DyCo12B6 (R-3m): theory against experiment

Lattice constant a
- calculated, PBE: 9.378 Å
- lab: 9.444 Å (SrNi12B6 type, 298 K)
- lab: 9.455 Å (SrNi12B6 type, 298 K)

Lattice constant c
- calculated, PBE: 7.395 Å
- lab: 7.451 Å (SrNi12B6 type, 298 K)
- lab: 7.439 Å (SrNi12B6 type, 298 K)